Calculated properties

[binary-encounter-Bethe (BEB) theory on G0W0 levels//ωB97X-D3(BJ)] gaseous GeF2(NH2)2, name: diaminodifluorogermane (remark: this method missed its lab check): peak value of the total electron ionisation cross-section Q_ion = 10.2 Å²
[binary-encounter-Bethe (BEB) theory on G0W0 levels//ωB97X-D3(BJ)] gaseous CoCp2, name: bis(cyclopentadienyl)cobalt (remark: not checked against measurements; a ground state's spin is unsure): peak value of the total electron ionisation cross-section Q_ion = 29.0 Å², electron energy at the ionization cross section maximum = 76 eV
[binary-encounter-Bethe (BEB) theory on Hartree-Fock orbitals with an ωB97M-V threshold] gaseous SF5Br, name: bromopentafluorosulfur (remark: this method missed its lab check): peak value of the total electron ionisation cross-section Q_ion = 10.2 Å²
[binary-encounter-Bethe (BEB) theory on G0W0 levels//ωB97X-D3(BJ)] gaseous GaHMe2, name: hydridodimethylgallium (remark: this method missed its lab check): peak value of the total electron ionisation cross-section Q_ion = 10.2 Å²
[binary-encounter-Bethe (BEB) theory on Hartree-Fock orbitals with an ωB97M-V threshold] gaseous As(O)H2, name: dihydridooxoarsenic (remark: this method missed its lab check; its ionization threshold is unsure): peak value of the total electron ionisation cross-section Q_ion = 5.44 Å²
[binary-encounter-Bethe (BEB) theory on G0W0 levels//ωB97X-D3(BJ)] gaseous EtCp, name: ethylcyclopentadienyl radical (remark: this method missed its lab check): peak value of the total electron ionisation cross-section Q_ion = 18.0 Å²
[binary-encounter-Bethe (BEB) theory on Hartree-Fock orbitals with an ωB97M-V threshold] gaseous TeMe(SMe), name: (methanethiolato)(methyl)tellurium (remark: this method missed its lab check): peak value of the total electron ionisation cross-section Q_ion = 14.9 Å²
[binary-encounter-Bethe (BEB) theory on G0W0 levels//ωB97X-D3(BJ)] gaseous ClF4, name: chlorine tetrafluoride (remark: this method missed its lab check): peak value of the total electron ionisation cross-section Q_ion = 7.92 Å²
[binary-encounter-Bethe (BEB) theory on Hartree-Fock orbitals with an ωB97M-V threshold] gaseous PbI2, name: lead diiodide (remark: this method missed its lab check; too low, as an outer core shell is left out): peak value of the total electron ionisation cross-section Q_ion = 15.4 Å²
[binary-encounter-Bethe (BEB) theory on G0W0 levels//ωB97X-D3(BJ)] gaseous SnCl2(NH2), name: amidodichlorotin (remark: this method missed its lab check): peak value of the total electron ionisation cross-section Q_ion = 13.7 Å²
[binary-encounter-Bethe (BEB) theory on Hartree-Fock orbitals with an ωB97M-V threshold] gaseous MgBr2, name: magnesium dibromide (remark: this method missed its lab check): peak value of the total electron ionisation cross-section Q_ion = 10.9 Å²
[binary-encounter-Bethe (BEB) theory on G0W0 levels//ωB97X-D3(BJ)] gaseous InH2(OH2), name: aquadihydridoindium (remark: this method missed its lab check): peak value of the total electron ionisation cross-section Q_ion = 8.31 Å²